Ga6Te2SeS3, sheet
functional: DFT-PBE
remark: doubtful: the cell and its end members may not have kept one structure
energy of mixing from Ga2SeS and Ga2TeS as such sheets: -2.745 meV/atom